Simulation summary

At the r²SCAN level, a Zn atom (bonded to 4 O; 3.30 Å from the defect) at an O vacancy (charge +2; the missing O was bonded to 1 Ga and 3 Zn; nearest metals Zn at 1.7 Å, Ga at 2.3 Å, Ga at 2.6 Å, Zn at 2.8 Å and Zn at 2.8 Å) in amorphous In-Ga-Zn oxide (In:Ga:Zn = 1:3:6) (remark: not checked against measurements; a learned potential made the glass; includes a lasting rearrangement of the glass; without the cell's charged background, about 0.2 eV higher per unit of positive charge; with the core hole its sign may differ) shows a Zn 1s binding energy shift in the initial-state approximation, relative to the Zn mean in the pristine film of -0.10 eV and a defect-induced initial-state shift in the Zn 1s binding energy of the same atom of 0.16 eV.

According to transition-state theory on r2SCAN+rVV10, the ligand transfer F* + BI3 → I* + BFI2, which hands I to a top Si atom (originally bonded to 3 O and 1 F) on α-cristobalite SiO<sub>2</sub>(101) with an F coverage of 4.9 nm⁻² (1.63 nm² supercell) (remark: this method missed its lab check on barriers) has a log10 of the pseudo-first-order rate constant in s⁻¹ per free site, from the gas at 1 Torr and 150 °C of -13.3, a log10 of the pseudo-first-order rate constant in s⁻¹ per free site, from the gas at 1 Torr and 250 °C of -10.7, a log10 of the pseudo-first-order rate constant in s⁻¹ per free site, from the gas at 1 Torr and 350 °C of -9.0, a log10 k<sub>ads</sub>→TS (s⁻¹) at 150 °C, adsorbed state as reactant of -5.2, a log10 k<sub>ads</sub>→TS (s⁻¹) at 250 °C, adsorbed state as reactant of -1.9 and a log10 k<sub>ads</sub>→TS (s⁻¹) at 350 °C, adsorbed state as reactant of 0.3.

According to r2SCAN+rVV10, the band of the N-H stretch of hydrogen-bonded NH bonded to two Si (one mode per cell) at the reacting site after the step N-H* + HfI4 → N-HfI3* + HI on β-Si<sub>3</sub>N<sub>4</sub>(0001) covered with NH<sub>2</sub> (6.0 nm⁻²) and NH (6.0 nm⁻²) (1.5 nm² surface cell) (remark: such values missed their lab check in r2SCAN+rVV10; the product may have lower forms) has a harmonic wavenumber of 3105 cm⁻¹ and a ν̃_harm with H replaced by ²H of 2273 cm⁻¹.

At the r2SCAN+rVV10 level, an orthorhombic (Pca2_1) Hf<sub>0.5</sub>Zr<sub>0.5</sub>O<sub>2</sub>(111) ferroelectric capacitor with Ru(0001) electrodes at zero bias (6 cation planes thick, ordered alloy, hcp Ru strained to fit the film, abrupt single-domain model, polarization counted from cubic fluorite, with Hf in place of all the outermost cations at its top interface, polarized away from the top interface) (remark: the same calculation in HSE06 missed its lab check) shows an electron barrier Φ<sub>e</sub> at the interface with negative bound polarization charge of 1.76 eV, a Φ<sub>n</sub> (P pointing toward the interface) of 2.04 eV, a Schottky barrier for holes Φ<sub>Bp</sub> (P away from the contact) of 2.83 eV and a hole injection barrier at the electrode to which the polarization points of 2.55 eV.

At the r²SCAN level, the Ru<sub>Mo</sub> defect in Al1 Mo3 in Pm-3n, cubic (chemical-potential range limited by precipitation of the pure elements or by vacancies forming spontaneously, without other compounds as competing phases) (remark: not checked against measurements) shows a dissolution energy of Ru from bulk Ru (Mo-rich) of 0.14 eV and a dissolution energy of Ru from bulk Ru (Al-rich) of -0.21 eV.

At the HSE06 on r2SCAN geometries level, amorphous As<sub>2</sub>Se<sub>3</sub> with one added Ru atom (q = -1, midgap Fermi level, mean over the most stable site in each supercell) (remark: not checked against measurements; a learned potential made the glass; the guest binds to a flaw of the glass in some cells) shows a formation energy with μ_Ru set to the energy of an isolated Ru atom of -5.75 eV.

At the r²SCAN level, Pca2₁ ZrO<sub>2</sub> with Sc on 6.25% and Mo on 3.12% of the cation sites (stress-free, one SQS (Zr<sub>29</sub>Sc<sub>2</sub>MoO<sub>64</sub>), homogeneous switching, polar layers become spacers and spacers become polar) (remark: the same calculation in r2SCAN+rVV10 missed its lab check; another path to the same state is lower; real films switch at far lower fields) shows an intrinsic E<sub>c</sub> from the steepest slope of the path (forward) of 11.4 MV/cm and an intrinsic E<sub>c</sub> from the steepest slope of the path (backward) of 10.0 MV/cm.

At the optB88-vdW//rev-vdW-DF2 level, the reaction AlI3* → AlI2* + I* on Al-terminated θ-CuAl2(001) precovered with 2.2 Me-amd per nm² (1.83 nm² cell, Me-amd: N,N'-dimethylacetamidinate) (remark: the same calculation in rev-vdW-DF2 missed its lab check on clean surfaces' barriers; the layer has a lower arrangement that the search missed; the layer rearranges into a higher form than its reference, and a lower one may exist; the clean surface's value is doubtful; the clean surface's cell may differ in width) shows a transition-state destabilisation relative to the clean surface, both energies referenced to the gas (positive = less stable) of -0.19 eV.

According to LAK on r2SCAN geometries, S-substituted BP (F-43m, 1.56% S occupancy on the P site, 6.7×10²⁰ cm⁻³) (neutral dopants arranged periodically, fixed undoped r2SCAN cell, without spin-orbit interaction) (remark: not checked against measurements) has a doped-to-undoped band velocity ratio at the Fermi surface, corrected for supercell band folding of 0.97, a spectral weight retained by the unfolded band at E<sub>F</sub> of 93 %, a fraction of the band's weight on sulfur at the Fermi surface of 3.7 % and a pre-doping band weight on the replaced atom at E<sub>F</sub> of 1.0 %.

According to rev-vdW-DF2//r2SCAN+rVV10, the etch step (*O)SiF3 + HF(g) + HF(g) → *OH + HF(g) + SiF4(g) (HF breaking the last Si-O back bond, with a second HF as the proton's relay; once the site has reacted with 2 HF; the site also has a dative bond to *NH2) on a-Si<sub>2</sub>N<sub>2</sub>O slab carrying 1.7 NH<sub>2</sub>, 3.4 OH and 3.4 NH per nm² of surface (reacting Si with initial Si–F 1.64, 1.64, 1.67 Å, Si–N 1.75 Å and Si–O 1.77 Å, 1.77 Å bond cleaved, 1.18 nm² supercell) (remark: r2SCAN+rVV10 missed its lab check on barriers; a higher saddle may lie on the way; its edge-sharing tetrahedra may be unusually reactive; one patch of a glass that a learned potential made; one site of one small amorphous model; the reference surface relaxed to a lower form; the relay never takes the proton; the surface is metastable, as it has a lower form) has a saddle-point energy relative to the separated-reactant asymptote of 0.43 eV.

According to r2SCAN on HSE06 geometries, the W<sub>Hf</sub>–Y<sub>Hf</sub> pair in ordered Hf<sub>0.5</sub>Zr<sub>0.5</sub>O<sub>2</sub> in Pc, monoclinic (polar orthorhombic phase, Hf and Zr in alternate (001) planes, charge -1, spin 1, about C1 symmetry, nucleus: O with 1 W at 2.10 Å, 2 Zr at 2.17 to 2.25 Å and 1 Hf at 2.23 Å, 2.1 Å from the atom with the most spin) has a ¹⁷O quadrupolar coupling constant C<sub>Q</sub> of 1.53 MHz and a net spin within the atom's Voronoi cell of 0.062 electrons.

According to LDA, polar orthorhombic (Pca2_1) Hf<sub>0.5</sub>Zr<sub>0.5</sub>O<sub>2</sub>, Al on 3.12% of cation sites, Sc on 3.12% of cation sites, compensating O vacancies on 1.56% of O sites (stress-free, single Hf<sub>15</sub>Zr<sub>15</sub>AlScO<sub>63</sub> special quasirandom structure, lowest-barrier path found without constraints for polarization reversal in 32 formula units) (remark: not checked against measurements) has an activation barrier for ferroelectric switching of 30.7 meV per formula unit.

At the r2SCAN+rVV10 level, initially clean Cu<sub>2</sub>O(111) with 9.7 adsorbed HCl molecules per nm² (1.24 nm² supercell) (remark: a rebuilt layer, which a real surface needn't reach) shows a modification-induced vacuum level shift, measured against the potential deep inside the slab of 0.43 eV.

According to DD-PBE0 on HSE06 geometries, C on O's site next to Ta on Hf's site in HfO2 in Pca21 (charge 0, spin 1/2, on the O site with 3 Hf at a mean 2.10 Å, about C1 symmetry, nucleus: C with 1 Ta at 1.96 Å and 2 Hf at 2.23 to 2.24 Å, part of the defect and with the most spin) (remark: this charge is never the stable one; the electron may be partly the host's own) has a ¹³C Fermi contact term a of 32.0 MHz, an axial component b of the carbon-13 hyperfine tensor (A∥ = a + 2b) of 53.5 MHz and a net spin within the atom's Voronoi cell of 0.668 electrons.

According to RPBE//r2SCAN+rVV10, the reaction Sc* + TiF4(g) → [1 Ti in Sc's place, with 1 F adsorbed]* + ScF3(g) at a top Sc atom (originally bonded to 5 O) on clean Sc<sub>2</sub>O<sub>3</sub>(111), bixbyite (D5_3) structure (1.67 nm² supercell) (remark: not checked against measurements) has a ΔE<sub>rxn</sub> of the conversion of -0.04 eV.

At the rev-vdW-DF2 level, the ring species CH(SiH)CHCHCHCH adsorbed on HfSi(210) with Si as the outermost layer (b axis shortest, a axis longest) (remark: this method missed its lab check) shows an energy of formation from SiH<sub>4</sub>(g), CH<sub>4</sub>(g) and H<sub>2</sub>(g) of 4.64 eV.

At the LAK on r2SCAN geometries level, an O atom (bonded to 2 In and 1 Ga; to 2 In and 2 Ga without the defect; 2.63 Å from the defect) at an O vacancy (charge +2; the missing O was bonded to 3 Ga; nearest metals Ga at 1.6 Å, Ga at 2.0 Å, Ga at 2.1 Å, In at 2.9 Å and Ga at 3.6 Å) in In-Ga-O in the amorphous phase (In:Ga at. ratio 1:5) (remark: such values missed their lab check; a learned potential made the glass) shows a ¹⁷O NMR quadrupolar coupling parameter C_Q of 3.22 MHz.

At the ωB97M-V//ωB97X-D3(BJ) level, the oxidative addition MoI<sub>4</sub>(g) + N<sub>2</sub>H<sub>4</sub>(g) → Mo(NH<sub>2</sub>)<sub>2</sub>I<sub>4</sub>(g) (remark: this method missed its lab check on activation energies; a lower saddle may exist) shows a H(TS) − H(separated reactants) at 298 K for triplet step 2 of 2 of 78.2 kJ mol⁻¹.

According to r2SCAN molecular dynamics, one impact of a neutral 50 eV Ar atom on bare Mo(110) (incident at 55° from the normal, on a line that passes 1.26 Å from Mo at the top and 1.00 Å from Mo at the top, slab at 0 K, depths below the host's highest atom, negative above it) (remark: one trajectory, not a mean) has a depth of the projectile at t = 78.8 fs of -4.26 angstrom.

At the HSE06 on r2SCAN geometries level, Hf-substituted anatase TiO<sub>2</sub> (I41/amd) ([Hf] = 1.8×10²¹ cm⁻³, 6.25% of Ti sites) (neutral dopants arranged periodically, fixed undoped r2SCAN cell, without spin-orbit interaction) (remark: this method missed its lab check) shows a theoretical bandgap shift upon doping, measured between the host-like band edges of 0.060 eV.

At the RPBE on r2SCAN geometries level, solute Pd atoms in Al2 Pt1 in Fm-3m, cubic (chemical-potential range limited by precipitation of the pure elements or by vacancies forming spontaneously, without other compounds as competing phases) (remark: the same calculation in r2SCAN missed its lab check) shows a Q (V_Al mechanism, equilibrium, Pt-rich, from the most stable site) of 1.56 eV and an activation energy for Al-vacancy-mediated diffusion at equilibrium under Al-rich conditions, referenced to the most stable site of 5.54 eV.

According to TASK on r2SCAN geometries, Mo-doped MgZnO<sub>2</sub> (Pmc2₁), 6.25% Mo_Mg, 1.3×10²¹ cm⁻³ (ordered alloy, periodic array of neutral dopants, at the undoped r2SCAN lattice, site symmetry 1, no spin-orbit coupling) (remark: not checked against measurements; another form is close in energy, and other methods may prefer it; its carriers are neither clearly free nor bound) has an average energy of the lowest majority-spin Mo d-like level in the conduction band referenced to the VBM of 4.38 eV, a lowest majority-spin conduction-band Mo d level, bottom relative to E<sub>VBM</sub> of 4.26 eV, a top of the lowest Mo d level in the majority-spin channel of the conduction band above the valence band maximum of 4.46 eV, an occupancy of the lowest majority-spin Mo d resonance in the conduction band of 54 % and a Mo site-projected fraction of the lowest majority-channel Mo d-like CB state of 60 %.

According to PBEsol, anatase TiO<sub>2</sub> co-doped with 1 Y and 1 P on Ti sites per 16 formula units (most stable ordering found, relaxed to zero stress, space group Pm, a ≤ b in the parent anatase cell, single domain at 0 K, clamped lattice) (remark: the same calculation in r2SCAN+rVV10 missed its lab check; the cell is polar, so this may be a frozen ferroelectric's response) has a mean static relative permittivity of 56.2, an ε<sub>a</sub>(0) of 88.3, a static ε<sub>r</sub> along b of 55.4 and a static permittivity parallel to the c axis of 24.8.

According to PBEsol (partly with r2SCAN force constants) + T-matrix and Boltzmann transport, the P<sub>i</sub> defect in 3C-SiC in F-43m, cubic (1×10²⁰ cm⁻³ of defects in the +1 charge state, neglecting phonon-carrier scattering) (remark: the same calculation in r2SCAN missed its lab check on dopants that give free carriers; the defect's scattering is probably a little low; may not be converged in the phonon mesh; from a small supercell, whose images affect the defect strongly) has a lattice thermal conductivity κ<sub>L</sub> at 200 K of 246 W/(m·K), a lattice thermal conductivity κ<sub>L</sub> at 400 K of 136 W/(m·K) and a lattice thermal conductivity κ<sub>L</sub> at 600 K of 98.6 W/(m·K).

At the RPBE level, an isolated Co adatom on Al(111) whose top layer contains Pd at a fraction of 1/4 (remark: the same calculation in r2SCAN+rVV10 missed its lab check on metal adatoms; the adatom is metastable, as it's lower once it enters or rearranges the surface; functionals disagree on its spin; the added element's arrangement is assumed) shows an adsorption energy relative to the free atom (negative = bound) of -3.114 eV.

According to LDA on PBEsol geometries, argon atoms randomly occupying iridium lattice sites in Ir in Fm-3m, cubic (defect-to-lattice-site ratio 2.9:100) has an electronic density of states at the Fermi energy, N(E<sub>F</sub>) of 0.91 states/(eV atom).

At the r2SCAN+rVV10 level, ZnO(10-10)-supported Nb_4 (clean surface, wurtzite phase) (adsorption only, no surface reaction) (remark: this method missed its lab check; rests on an intact structure that is metastable against reacting with the surface; the flat form isn't level) shows an E(heaped or upright) − E(flat-lying) of 0.76 eV.

At the binary-encounter-Bethe (BEB) theory on G0W0 levels//ωB97X-D3(BJ) level, gaseous TiCl(NH2)3 (name: triamidochlorotitanium) (remark: not checked against measurements) shows a total EI cross section (70 eV) of 16.2 Å², a total EI cross section (100 eV) of 15.8 Å², a total EI cross section (200 eV) of 12.6 Å², a total EI cross section (500 eV) of 7.45 Å² and a total EI cross section (1000 eV) of 4.53 Å².

According to binary-encounter-Bethe (BEB) theory on G0W0 levels//ωB97X-D3(BJ), gaseous SbS (name: antimony monosulfide) (remark: not checked against measurements) has a total EI cross section (50 eV) of 9.49 Å², a total EI cross section (70 eV) of 9.17 Å², a total EI cross section (100 eV) of 8.25 Å², a total EI cross section (200 eV) of 5.87 Å², a total EI cross section (500 eV) of 3.17 Å² and a total EI cross section (1000 eV) of 1.85 Å².

At the r2SCAN+rVV10 on rescaled r2SCAN geometries level, the P<sub>i</sub> defect in Ni3 Si1 in Pm-3m, cubic (ground-state site, P source gas: P2) (remark: not checked against measurements; the small cell strains the interstitial, raising its energy) shows a dissolution energy neglecting zero-point vibrations of 1.92 eV and a dissolution energy with r2SCAN zero-point correction of 1.97 eV.

At the HSE06 on r2SCAN+rVV10 geometries level, a substrate-free film of 2 cation layers cut parallel to (100) from crystalline GeO<sub>2</sub> of the α-PbO<sub>2</sub> structure type (Pbcn) (bare slab, Miller indices for a 4.3 × 5.3 × 4.8 Å cell) (remark: not checked against measurements; the film left that phase as it relaxed, and what it became depends on the search) shows a slab energy in excess of the bulk crystal divided by the total area of both surfaces of 1.400 J m-2, an energy above the bulk P42/mnm rutile phase of 1225.1 meV per cation and a size of the vacuum-level shift from one face to the other of 0.00 eV.

At the rev-vdW-DF2//r2SCAN+rVV10 level, the reaction Si2H5* → SiH2* + SiH3* (decomposition of an adsorbed fragment; the group's SiH3 moves to a surface Ge atom that is bonded to its site, and its Si atom bonds to a surface Ge atom that is bonded to its site) at neighbouring atoms of two dimers in one row (Ge-Si2H5 and Ge-H) on otherwise clean Ge(001)-2×1 (2.56 nm² cell) (remark: r2SCAN+rVV10 missed its lab check on barriers; a state with two lone dangling bonds may have a lower, spin-polarized form) shows a barrier height of 0.52 eV and a reverse reaction barrier of 0.47 eV.